{"compound": "Cs₂PdSb₂", "space_group": "C2/c, monoclinic", "system": "Ir_Pd, 1 of 6 replaced", "method": "DFT (PBEsol)", "total spin moment per cell [Bohr magnetons]": 1, "largest on-site spin moment [Bohr magnetons]": 0.457}